Calculated properties

At the PBE+D3 level, K5AgSe3 (P-62m, No. 189) ((0001) biaxial strain, ε = -0.75%) shows a computed Eg of 1.09 eV. At the PET-MAD-S 1.6 (machine-learned potential) level, Cs3RbF4 (Cmmm) shows an atomic volume of 26.0 Å³/atom. At the PW91 level, Sr4HgCdGe2 (R-3m, No. 166) (remark: doubtful: it includes the strain energy of another functional's geometry) shows a heat of formation of -0.51 eV/atom. According to PBE+D3(BJ), CuAu-ordered GaAlAs2 (P-4m2, No. 115) has a computed direct gap Eg,dir of 1.245 eV. According to HSEsol, Ca3TaO4 (Pm-3m, No. 221) (lattice parameters set to Ca3VO4 values) has a computed Eg of 0.00 eV. At the MACE-MPA-0 (machine-learned potential) level, ScGe (scandium monogermanide) (Cmcm, No. 63) ((100) biaxial strain, ε = -1%) shows an E_strain of 2.176 meV/atom and a direction-averaged in-plane stress σip (positive for tension) of -1.856 GPa. According to rev-vdW-DF2, MoReS3Se (Pmm2, No. 25) ((010) biaxial strain, ε = -2.4%) has a N(E) within ~0.4 eV of EF of 0.385 states/eV per atom, an E_strain of 12.83 meV/atom and a direction-averaged in-plane stress σip (positive for tension) of -4.905 GPa. At the r²SCAN level, Ti5C2N3 (C2/m, No. 12) shows a distance from carbon to the closest atom in its first coordination shell of 2.104 Å and a longest center-to-vertex distance in the C coordination polyhedron of 2.142 Å. At the PW91 level, a sheet of HfVS4 shows a N(E) within ~0.2 eV of EF of 0.445 states/eV per atom, a spin polarization P close to the Fermi level of 85.80 % and a maximum spin magnetic moment on a single atom of 0.964 Bohr magnetons. According to PBEsol, Hf2SnGeO8 (Cmmm, No. 65) has an a of 6.645 Å, a unit-cell edge length b of 6.703 Å, a c-axis lattice parameter of 6.245 Å, a density ρ of 8.075 g/cm^3, an average nearest-neighbor distance ⟨dNN⟩ of 1.978 Å and a distance from tin to the closest atom in its first coordination shell of 2.035 Å. According to SevenNet-l3i5 (machine-learned potential), ScTaS2 (P-3m1) (+3% biaxial strain in the (11-20) plane) has an atomic volume of 17.0 Å³/atom. At the HSE06@PBE level, Ca6N2SbAs (Fm-3m, No. 225) ((110) biaxial strain, ε = +2.4%) shows a computed Eg of 1.50 eV. According to PBEsol, Sc2In2GaN5 (R3m) (+3% uniaxial strain along [0001], other dimensions held) has an orientationally averaged effective hole mass (harmonic average) of 0.451 m_0, an E_strain of 12.22 meV/atom and a longitudinal stress in uniaxial tension (+) or compression (−) of 11.32 GPa. According to MACE-MPA-0 (machine-learned potential), ZrTiN2 (P2/m, No. 10) (+1.2% [001] uniaxial strain) has an atomic volume of 11.0 Å³/atom. At the PET-OMAD-S+D3(BJ) (machine-learned potential) level, InGaSe2 (P-6m2, No. 187) ((0001) biaxial strain, ε = -0.8%) shows an E_strain of 0.987 meV/atom and a direction-averaged in-plane stress σip (positive for tension) of -0.802 GPa. At the r²SCAN level, GaAlPSb (Pmm2, No. 25) shows a bulk modulus B0 of 69 GPa. At the PBE level, InAgO (Cmme, No. 67) shows an atomic volume of 20.7 Å³/atom. At the r²SCAN level, YSc4GaN6 (Cm, No. 8) (+1% biaxial strain in (100), no Poisson relaxation) shows an orientationally averaged effective hole mass (harmonic average) of 0.438 m_0, an E_strain of 3.150 meV/atom and a direction-averaged in-plane stress σip (positive for tension) of 4.579 GPa. According to MS2, Hg2SSe (P3m1, No. 156) has a computed Eg of 0.00 eV. At the PET-OMat-S (machine-learned potential) level, Hg3Zn3TeS2Se3 (P31m, No. 157) shows an atomic volume of 26.7 Å³/atom. At the PBEsol level, PtGe (Pnma) (on the lattice of NiGe) (remark: without LO-TO splitting) shows a top zone-centre optical mode of 331 1/cm. According to PBE, Ni5Ga3 (Cmmm, No. 65) has a N(E) within ~0.2 eV of EF of 0.467 states/eV per atom. According to PBE, SnSi5C4Ge2 (P3m1, No. 156) (uniaxial ε_[1-100] = +2.4%, ε⊥ = 0) (remark: doubtful) has an E_strain of 4.333 meV/atom. At the PET-OMAD-S (machine-learned potential) level, WO3 (tungsten trioxide) (Pm-3m, No. 221) ((111) biaxial strain, ε = -1.6%) shows an E_strain of 6.452 meV/atom and a direction-averaged in-plane stress σip (positive for tension) of -4.652 GPa. According to PET-OMat-S (machine-learned potential), RuNiAl4 (I4/mmm, No. 139) ((001) biaxial strain, ε = -1.5%) has an E_strain of 6.206 meV/atom and a direction-averaged in-plane stress σip (positive for tension) of -4.102 GPa. At the r²SCAN level, Ti2ZrMoSi4 (C2/m, No. 12) shows an average nearest-neighbor distance at the 6-coordinate Si site of 2.505 Å. At the PBE level, V3Ni5B2 (P4/mbm, No. 127) shows a maximum spin magnetic moment on a single atom of 1.150 Bohr magnetons. At the PBE+D3(BJ) level, TaSn3Se8 (P2/m, No. 10) (+1% biaxial strain in (010), no Poisson relaxation) shows a computed Eg of 0.00 eV. At the PBE+U level, KNa3Ni4F12 (Pm, No. 6) shows an atomic volume of 12.3 Å³/atom. At the PBEsol level, Cu4TiS4 (I-42m, No. 121) shows an orientationally averaged effective hole mass (harmonic average) of 1.406 m_0. At the r²SCAN level, MgRuSn4 (I4/mcm, No. 140) ((001) biaxial strain, ε = -2.4%) shows a N(E) within ~0.4 eV of EF of 0.198 states/eV per atom. According to r²SCAN, Ba2AlTaO6 (barium aluminum tantalate) (P4/mmm, No. 123) (remark: doubtful: it includes the strain energy of another functional's geometry) has a heat of formation of -3.28 eV/atom.